Simulation summary

gaseous Co(SiH3)(CO)2, name: dicarbonyl(silyl)cobalt by ωB97M-V//ωB97X-D3(BJ) (remark: not checked against measurements) => VDE of the anion 2.51 eV
inverse perovskite Ti3InC, r2SCAN structure by DFT-r2SCAN => ρ₀λ product (constant mean free path approximation) 16.6 ×10⁻¹⁶ Ω m²
amorphous InGaZnO4 with a low mass density of 5.53 g cm⁻³, In atom (bonded to 5 O at 2.10 to 2.27 Å), defect-free, quenched sample 4 by r2SCAN with semicore states (remark: such values missed their lab check, which had only other elements; a learned potential made the glass) => ¹¹⁵In NQCC (C_Q) 292 MHz
the gas-phase dissociative ionization e⁻ + AsH(tBu) → AsH⁺ + tBu + 2 e⁻ by ωB97M-V//ωB97X-D3(BJ) (remark: not checked against measurements) => thermochemical threshold at 0 K 11.65 eV